Computed values

crystal & symmetry & system & functional & Voronoi atomic spin population ρ [electrons] \\
\hline
monoclinic HfO2 & P21/c & Ta on Hf's site next to Zr on Hf's site, charge 0, spin 1/2, about C1 symmetry, nucleus: Zr with 7 O at 2.04 to 2.28 Å, part of the defect, 3.4 Å from the atom with the most spin & r²SCAN on HSE06 geometries & 0.029 \\
4H-SiC & P63mc, no. 186 & point defect Ag_{Si}, 4H polytype, charge 0, spin 3/2, on the hexagonal site of Si, about C3v symmetry, nucleus: Ag with 4 C at 2.14 to 2.15 Å, part of the defect and with the most spin & DD-PBE0 on HSE06 geometries & 0.472 \\
diamond cubic Si & Fd-3m, no. 227 & (Li_{i} + Au_{Si}) complex, charge -1, spin 1/2, about C1 symmetry, nucleus: Si with 3 Si at 2.34 to 2.37 Å, 1 Au at 2.44 Å and 1 Li at 2.71 Å, with the most spin & r²SCAN on HSE06 geometries & 0.242 \\